Within HSE06 on r²SCAN geometries, an amorphous multicomponent oxide with In, Ga and Zn cations in a mole ratio of 1:1:4 (undefected) (remark: such values missed their lab check, which had only other elements; a learned potential made the glass) is found to have a ¹¹⁵In C_Q magnitude averaged over sites and over 6 quenched models of 213 MHz, a mean ¹¹⁵In NQCC magnitude (C_Q, lowest of 6 quenched configurations) of 183 MHz, a mean ¹¹⁵In NQCC magnitude (C_Q, highest of 6 quenched configurations) of 249 MHz and a 1σ scatter of the mean absolute C_Q = e²qQ/h of ¹¹⁵In over 6 quenched samples of 23 MHz. Within r2SCAN, the 60 In atoms in amorphous In-Zn-O with In:Zn = 5:1 (quenched structure 6, no defects) (remark: such values missed their lab check, which had only other elements; a learned potential made the glass) is found to have an absolute indium-115 quadrupolar coupling C_Q averaged over all indium atoms of 209 MHz, a mean indium-115 quadrupolar coupling magnitude C_Q for the 29 atoms with 5 oxygen nearest neighbours of 212 MHz and a mean indium-115 quadrupolar coupling magnitude C_Q for the 29 atoms with 6 oxygen nearest neighbours of 203 MHz.